Calculated properties

Formula; Space group; Case; Functional; Result
NbW2Mo3C6; P3m1, No. 156; +1.5% uniaxial strain along [11-20]; MACE-MPA-0 (machine-learned potential); "strain energy 3.337 meV per atom; uniaxial tensile stress (negative in compression) 6.756 GPa"
ordered Ge1.5Si1.5N4; Pm, No. 6; +3% uniaxial strain along [100]; CHGNet 0.3.0 (machine-learned potential); "strain energy 5.089 meV per atom; uniaxial tensile stress (negative in compression) 4.663 GPa"
ordered AlP0.5As0.5; P-4m2, No. 115; +1.5% shear strain between [100] and [001]; WC; "strain energy 0.835 meV per atom; shearing stress (τ) 0.826 GPa"
In2Ga3Al3N8; Pm; -3% biaxial strain in the (001) plane, other dimensions held; PET-OMat-S (machine-learned potential); "strain energy 28.66 meV per atom; average in-plane stress (tensile positive) -13.24 GPa"
LaLuO2S; P3m1, No. 156; +0.75% biaxial strain in the (0001) plane; SevenNet-l3i5 (machine-learned potential); "strain energy 1.169 meV per atom; average in-plane stress (tensile positive) 1.141 GPa"
CsLiH4SO5; Cm, No. 8; +3% biaxial strain in the (001) plane, other dimensions held; PBE; "strain energy 3.081 meV per atom; average in-plane stress (tensile positive) 1.581 GPa"
tetragonal rutile SnO2; -; +1% biaxial strain in the (001) plane; MACE-MPA-0 (machine-learned potential); "strain energy 2.017 meV per atom; average in-plane stress (tensile positive) 2.546 GPa"
Mg2Cd2Se3Te; Cm; +2.4% biaxial strain in the (001) plane, other dimensions held; PET-OMat-S (machine-learned potential); "strain energy 9.666 meV per atom; average in-plane stress (tensile positive) 2.040 GPa"
ScAlO3; R3c; +3% biaxial strain in the (0001) plane; rigid-ion Morse (force field); "strain energy 25.76 meV per atom; average in-plane stress (tensile positive) 13.23 GPa"
Ga2AlAs2Sb; Imm2; -1.5% uniaxial strain along [100]; PET-OMAD-S (machine-learned potential); "strain energy 1.535 meV per atom; uniaxial tensile stress (negative in compression) -1.358 GPa"
NbW6; Fmmm, No. 69; -3% uniaxial strain along [100]; PET-MAD-S 1.6 (machine-learned potential); "strain energy 13.99 meV per atom; uniaxial tensile stress (negative in compression) -9.217 GPa"
ZnSiO3; R32, No. 155; -3% uniaxial strain along [0001]; rigid-ion Morse (force field); "strain energy 10.91 meV per atom; uniaxial tensile stress (negative in compression) -12.97 GPa"